DFT results

[BEEF-vdW on rescaled rev-vdW-DF2 geometries] subsurface interstitial H in the ferromagnetic Ni(111) slab, the most weakly bound atom of an adsorbed layer of 10.5 H atoms/nm² (5 per cell), with the others left on the surface, most stable site up to 2.15 Å deep (remark: the same calculation in rev-vdW-DF2 missed its lab check on pure metals): energy relative to H on the surface = 0.56 eV
[RPBE on rescaled rev-vdW-DF2 geometries] subsurface H interstitial in Pd(111), the most weakly bound atom of an adsorbed layer of 10.1 H atoms/nm² (6 per cell), with the others left on the surface, most stable site 2.15 to 4.3 Å deep (remark: the same calculation in rev-vdW-DF2 missed its lab check on pure metals): energy relative to H on the surface = 0.40 eV
[r2SCAN+rVV10 on rescaled rev-vdW-DF2 geometries] subsurface interstitial H under the Al-terminated γ-TiAl(110) surface, indices of the four-atom cell, the most weakly bound atom of an adsorbed layer of 10.2 H atoms/nm² (7 per cell), with the others left on the surface, most stable site up to 2.15 Å deep (remark: the same calculation in rev-vdW-DF2 missed its lab check on pure metals; the slab may have a lower magnetic state): energy relative to H on the surface = 0.24 eV
[r2SCAN+rVV10 on rescaled rev-vdW-DF2 geometries] subsurface H interstitial in Rh(100), the most weakly bound atom of an adsorbed layer of 15.5 H atoms/nm² (9 per cell), with the others left on the surface, most stable site up to 2.15 Å deep (remark: the same calculation in rev-vdW-DF2 missed its lab check on pure metals): energy relative to H on the surface = 0.68 eV